Computed values

HfZrTiN3 (Imm2), ε_biax = -0.75% in the (001) plane | DFT-PBEsol | cell volume per atom: 10.8 A^3/atom
GaN (P-6m2) | rev-vdW-DF2 | ρ: 5.098 g/cm³ | average nearest-neighbor distance ⟨d_NN⟩: 1.858 Å | lattice parameter along the a axis: 3.218 Å | mean Ga-site bond distance (CN = 3): 1.858 Å [measured: GaN (wurtzite, P63mc): density 6.15 g/cm³ (300 K)]
Zn6S5Se (P3m1), ε_biax = -2% in the (0001) plane | DFT-PBEsol | (0001) out-of-plane strain: 1.370 %
ZrO2 (I4_1/amd), cell parameters taken from TiO2 | DFT-PBE | theoretical energy band gap: 4.00 eV [measured: unstrained ZrO2 (phase not stated): band gap 5.8 eV (indirect)]
RuB4 (Pnnm) | DFT (LDA) | cell volume per atom: 7.9 A^3/atom
Li4TaCo3O8 (R-3m), -4.5% uniaxial strain along [0001], other dimensions held | CHGNet 0.3.0+D3(BJ) (machine-learned potential) | energy relative to the unstrained structure: 7.716 meV/atom | uniaxial normal stress (compression negative): -6.424 GPa
MgCdZn2O4 (Cm) | HSE06@PBE | theoretical E_g (direct): 2.465 eV
Heusler MnRh2Ge (Fm-3m) | DFT-PBE | net magnetization: 1.17 μ_B/atom [measured: saturation moment per atom 1.16 μB (L2_1 Heusler)]